Calculated properties

## monoclinic HfO2 [P21/c], Mg on Hf's site next to a vacancy of O, charge 0, on the O site with 3 Hf at 2.04 to 2.14 Å, atom: Hf with 6 O at 2.02 to 2.15 Å, 2.3 Å from the defect
r2SCAN results
Hf Bader charge q (ground state): 2.60 e
Δq_Bader(Hf) relative to the pristine bulk: -0.05 e